First-principles data

[GGA-PBEsol] 2-atom antimony cluster supported on monolayer PtSe2 in the 1T phase, lowest-lying isomer found, unreacted with the support (remark: the same calculation in r2SCAN+rVV10 missed its lab check): cohesive energy per atom of the adsorbed cluster, including its bonding to the surface, vs. free atoms (positive = bound) = 2.05 eV
[GGA-PBEsol] a 6-atom Sn cluster on a free monolayer of MoS2, with one top S in 16 missing, lowest form found, unreacted with the surface (remark: the same calculation in r2SCAN+rVV10 missed its lab check; the program warned about an electronic state): cohesive energy per atom of the adsorbed cluster, including its bonding to the surface, vs. free atoms (positive = bound) = 3.22 eV
[r²SCAN+rVV10] cluster of 2 Sb atoms on adsorbate-free Si(100) in the p(2×2) buckled-dimer reconstruction, lowest-lying isomer found, unreacted with the support (remark: this method missed its lab check): cohesive energy per atom of the adsorbed cluster, including its bonding to the surface, vs. free atoms (positive = bound) = 3.75 eV
[GGA-PBEsol] adsorbed Mn5 cluster on otherwise adsorbate-free wurtzite ZnO(10-10), lowest-lying isomer found, unreacted with the support (remark: the same calculation in r2SCAN+rVV10 missed its lab check; the flat form isn't level): cohesive energy per atom of the adsorbed cluster, including its bonding to the surface, vs. free atoms (positive = bound) = 2.88 eV
[GGA-PBEsol] supported Mn_6 cluster on a single layer of MoTe2, lowest-lying isomer found, unreacted with the support (remark: the same calculation in r2SCAN+rVV10 missed its lab check; rests on an intact structure that is metastable against reacting with the surface; its magnetic state differs between methods): cohesive energy per atom of the adsorbed cluster, including its bonding to the surface, vs. free atoms (positive = bound) = 2.35 eV, fragmentation energy into adsorbed clusters of 3 and 3 atoms = 0.13 eV